Compound; Symmetry; System; Theory; Result
monoclinic As₂Te₃; -; (001) plane strained biaxially by +2%; PET-MAD-S 1.6+D3(BJ) (machine-learned potential); "strain energy 2.904 meV per atom; half-trace of the in-plane stress tensor (compression negative) 0.753 GPa"
trigonal Ca1 Mg2 Sb2; No. 164; (0001) plane strained biaxially by +1%; LDA; "strain energy 1.403 meV per atom; half-trace of the in-plane stress tensor (compression negative) 1.016 GPa"
tetragonal Ag1 Cu1 In2 Te4; No. 121; (001) plane strained biaxially by +1%; N12; "strain energy 0.855 meV per atom; half-trace of the in-plane stress tensor (compression negative) 0.486 GPa"
beta-cristobalite SiO₂; No. 122; [110], [001] shear strain component = +3%; Tersoff (force field); "strain energy 1.680 meV per atom; tangential stress 1.139 GPa"
zinc-blende MgSe; -; (110) plane strained biaxially by -2.25%; r2SCAN; "strain energy 6.978 meV per atom; half-trace of the in-plane stress tensor (compression negative) -1.830 GPa"
MgZnSSe; R3m; -1.6% biaxial strain in the (10-10) plane; optB86b-vdW+U; "strain energy 3.628 meV per atom; half-trace of the in-plane stress tensor (compression negative) -1.529 GPa"
rhombohedral ordered HgSe₀.₈Te₀.₂; No. 160; [0001] axis strained uniaxially by +2.4%; Stillinger-Weber (force field); "strain energy 2.876 meV per atom; σ (uniaxial, tension positive) 1.331 GPa"
YGe3; Cmcm; +2.4% biaxial strain in the (010) plane; MACE-MPA-0 (machine-learned potential); "strain energy 10.60 meV per atom; half-trace of the in-plane stress tensor (compression negative) 3.230 GPa"
tetragonal Mg1 O4 Se1; No. 82; (001) plane strained biaxially by -0.75%; SevenNet-l3i5+D3(BJ) (machine-learned potential); "strain energy 0.058 meV per atom; half-trace of the in-plane stress tensor (compression negative) -0.067 GPa"
monoclinic Ca2 O8 Sn3; No. 12; [010] axis strained uniaxially by -2%; r2SCAN; "strain energy 3.250 meV per atom; σ (uniaxial, tension positive) -3.786 GPa"
rhombohedral C1 N2 Zn1; No. 166; -2.4% (11-20) biaxial strain, out-of-plane dimension fixed; vdW-DF-cx; "strain energy 14.42 meV per atom; half-trace of the in-plane stress tensor (compression negative) -9.699 GPa"
orthorhombic Al1 In2 Pd9; No. 71; (001) plane strained biaxially by +0.8%; PET-MAD-S 1.6 (machine-learned potential); "strain energy 1.098 meV per atom; half-trace of the in-plane stress tensor (compression negative) 1.346 GPa"
tetragonal Al1 Ba1 Ga1 Se4; No. 125; (001) plane strained biaxially by -0.75%; rVV10; "strain energy 0.634 meV per atom; half-trace of the in-plane stress tensor (compression negative) -0.471 GPa"
trigonal C5 Ge1 Si6; No. 157; [1-100], [0001] shear strain component = +4.5%; LDA; "strain energy 8.971 meV per atom; tangential stress 5.574 GPa"
cubic Pb5 Rh4 Sn3; No. 215; uniaxially strained by +2.4% along [110], zero transverse strain; rMS-RPBEl; "strain energy 3.899 meV per atom; σ (uniaxial, tension positive) 2.485 GPa"
orthorhombic Ge1 Si5; No. 44; [001] axis strained uniaxially by +3%; Tersoff (force field); "strain energy 5.518 meV per atom; σ (uniaxial, tension positive) 2.925 GPa"
Cs2SrCdCl6; Fm-3m; -0.8% biaxial strain in the (110) plane; PBEsol; "strain energy 0.563 meV per atom; half-trace of the in-plane stress tensor (compression negative) -0.363 GPa"
orthorhombic Ba1 Cu1 Se3 Y1; No. 63; (001) plane strained biaxially by -1%; r2SCAN; "strain energy 1.872 meV per atom; half-trace of the in-plane stress tensor (compression negative) -1.175 GPa"
Sr2PbO4-type Cd₂SnO₄; -; [001], [010] shear strain component = +3.6%; r2SCAN; "strain energy 3.044 meV per atom; tangential stress 2.127 GPa"
orthorhombic As1 Ba1 F1; No. 63; (001) plane strained biaxially by +2%; PET-MAD-S 1.6 (machine-learned potential); "strain energy 5.293 meV per atom; half-trace of the in-plane stress tensor (compression negative) 1.649 GPa"
monoclinic ordered Ga₀.₂₅Al₀.₇₅N; No. 12; (001) plane strained biaxially by -1%; OFR2; "strain energy 3.172 meV per atom; half-trace of the in-plane stress tensor (compression negative) -5.795 GPa"
Sc2InN3; P-3m1; +1% uniaxial strain along [0001], other dimensions held; PET-OMat-S (machine-learned potential); "strain energy 1.279 meV per atom; σ (uniaxial, tension positive) 3.434 GPa"
carobbiite (KF); -; (111) plane strained biaxially by +0.8%; PET-OMAD-S (machine-learned potential); "strain energy 0.389 meV per atom; half-trace of the in-plane stress tensor (compression negative) 0.410 GPa"
tetragonal Ca1 S2 Sn1; No. 123; +3% (001) biaxial strain, out-of-plane dimension fixed; r2SCAN+rVV10; "strain energy 19.70 meV per atom; half-trace of the in-plane stress tensor (compression negative) 4.104 GPa"